DFT results

Sr2Ir2Al (space group Immm) by DFT (r2SCAN) -> elastic modulus c11 145 GPa, elastic modulus c12 84.9 GPa, elastic modulus c13 43.1 GPa, elastic modulus c22 173 GPa, elastic modulus c23 51.7 GPa, elastic modulus c33 114 GPa
LiLaEuS3 (space group C2/m) by DFT (r2SCAN) -> mean Li Bader volume 4.0 Å³, mean La Bader volume 20.7 Å³, mean Eu Bader volume 20.6 Å³, mean S Bader volume 32.6 Å³